Calculated properties

At the rev-vdW-DF2 on r2SCAN+rVV10 geometries level, the reaction Si-O + H2 → Si-H + H-O of one molecule with one Si-O bond in non-crystalline SiO2 (one bond selected for low ETS, r = 1.65 Å, CN(attacked Si) = 4 O, CN(leaving O) = 2 Si, θ(Si–O–Si) = 157°) (remark: barely checked against measurements; a learned potential made the glass; probably about 0.2 eV too low, to judge by coupled cluster on molecules) shows a transition-state energy relative to the gas-phase molecule and pristine glass of 1.98 eV and an Ea (from the molecule's lowest state next to the bond) of 1.89 eV.